Calculated properties

With HSE03, we obtain for In4AlSbP4 (Imm2) a volume per atom of 26 A^3/atom.